Within r2SCAN+rVV10, the band of the Zn-O stretch of OH bonded to Zn (mixed with the Zn-O stretch of O bonded to Si and Zn; motion of the slab's own bonds; one mode per cell) at the reacting site before the step Zn-O-H* + Hf(NMe2)4 → Zn-O-Hf(NMe2)3* + HNMe2 (earlier: ZnMe2 binds at O-H and loses Me as CH4, then H2O replaces the grafted group's Me with OH, releasing CH4) on α-cristobalite SiO2(101) surface with 4.9 single silanol groups per nm² (1.6 nm² cell) is found to have an average interatomic distance in the bonds that stretch of 1.807 Å and a Cartesian interatomic force constant along the bond of 17.8 eV/Å².